Calculated properties

Task: estimate the r2SCAN ΔSCF on r2SCAN+rVV10 geometries result for a Cl atom (bonded to Hf, and to Cu of the surface; one of 4 alike) of intact adsorbed HfCl4 on pristine Cu(100) (coverage 0.99 per nm²) (remark: its lab check passed, but had no case like this).
Answer: core-level Cl 2p3/2 binding energy (from the Fermi level, calibrated to one measured line) 198.74 eV